{"formula": "C1 Ru3 Zr1", "sg": "#221", "xc": "r2SCAN", "elastic constant (C11) [GPa]": 542, "elastic constant (C12) [GPa]": 144, "elastic constant (C44) [GPa]": 149}
{"formula": "Ca3 Sb4 Sr2", "sg": "#14", "xc": "r2SCAN+rVV10", "elastic constant (C46) [GPa]": 4.1}